Computed values

Within r²SCAN+rVV10, KCrBr₃ (No. 9) is found to have a magnetic moment of 0.0 μB/atom.
Within r²SCAN+rVV10, RbTi₂HTe₂ (No. 123) is found to have a magnetic moment of 0.0 μB/atom.
RbLaO₂ (No. 166) was studied in r²SCAN+U, where its magnetic moment equals 0.0 μB/atom.
CsIF₆ (No. 63) was studied in PBE, where its magnetic moment equals 0.0 μB/atom.
Within PBE, LuCo₃Be₂ (No. 191) is found to have a magnetic moment of 0.4 μB/atom.
RbZnSb2 (P4/nmm) was studied in r²SCAN+rVV10, where its magnetic moment equals 0.0 μB/atom.
Within PBE+U, Fe2O(PO4) (C2/c) is found to have a magnetic moment of 0.0 μB/atom.
LuCo₂Al (No. 225) was studied in r2SCAN, where its magnetic moment equals 0.0 μB/atom.